Computed values

DFT (LDA) predicts that VScS2Se2 (space group P3m1, No. 156) (remark: doubtful: it includes the strain energy of another functional's geometry) has a formation enthalpy of -1.06 eV/atom.
r2SCAN+D3(BJ)-ATM predicts that Hf2WNbO8 (space group Cm, No. 8) has a formation enthalpy of -2.97 eV/atom.
DFT-PBE predicts that TaZrCN (space group R3m) (remark: doubtful: it includes the strain energy of another functional's geometry) has a formation enthalpy of -1.12 eV/atom.
DFT-PBE gives LiInSnO4 (space group Pmc21) a formation enthalpy of -1.70 eV/atom.
DFT-PBE predicts that Sr3Ru2O7 (space group I4/mmm) has a formation enthalpy of -1.96 eV/atom.
DFT-PBE gives Co13Fe4NdSm (space group R3m, No. 160) a formation enthalpy of -0.07 eV/atom.
DFT-PBE gives Sc3AlO6 (space group R3) a formation enthalpy of -3.36 eV/atom.
PET-OMat-S (machine-learned potential) gives ZrVN2 (space group P-6m2) a formation enthalpy of -1.28 eV/atom.
PBE+D3 predicts that In3AsSb2 (space group I-4m2, No. 119) has a formation enthalpy of -0.16 eV/atom.
DFT (LDA) predicts that Zn2GeSe3 (space group P3m1, No. 156) has a formation enthalpy of -0.33 eV/atom.
DFT (r2SCAN) gives Hf2MoTiO8 (space group P-4m2) (remark: doubtful: it includes the strain energy of another functional's geometry) a formation enthalpy of -3.19 eV/atom.
DFT (LDA) predicts that NbTaC2 (space group R-3m, No. 166) has a formation enthalpy of -0.68 eV/atom.
DFT-PBEsol gives Cu2AsBr (space group P3m1, No. 156) a formation enthalpy of -0.01 eV/atom.
MACE-MPA-0 (machine-learned potential) predicts that MnMg2B6 (space group C2/m, No. 12) has a formation enthalpy of -0.18 eV/atom.
rev-vdW-DF2 predicts that WSiC2 (space group P3m1) (P3m1 order with 38% unlike pairs) (remark: doubtful: it includes the strain energy of another functional's geometry) has a formation enthalpy of 0.20 eV/atom.
DFT (LDA) predicts that HfZrGe2O8 (space group I-4m2) has a formation enthalpy of -2.94 eV/atom.
PBE+U gives Mo2MnCuO8 (space group P-1, No. 2) a formation enthalpy of -1.85 eV/atom.
DFT (LDA) predicts that Al4InSb5 (space group R3m, No. 160) has a formation enthalpy of -0.17 eV/atom.
DFT-PBE predicts that WCrTe4 (space group P-6m2) (remark: doubtful: it includes the strain energy of another functional's geometry) has a formation enthalpy of -0.10 eV/atom.
PET-OMAD-S (machine-learned potential) gives HfTaSi2 (space group Cmmm) a formation enthalpy of -0.40 eV/atom.
PET-OMAD-S (machine-learned potential) gives ScTaCd2As2 (space group F222) a formation enthalpy of -0.14 eV/atom.
SevenNet-l3i5 (machine-learned potential) gives MgPbSeTe (space group R3m, No. 160) a formation enthalpy of -0.72 eV/atom.
DFT (r2SCAN) predicts that MnCrO4 (space group Cmmm, No. 65) (remark: doubtful: it includes the strain energy of another functional's geometry) has a formation enthalpy of -2.05 eV/atom.
rev-vdW-DF2 predicts that SnTiS4 (space group C2/m, No. 12) has a formation enthalpy of -0.92 eV/atom.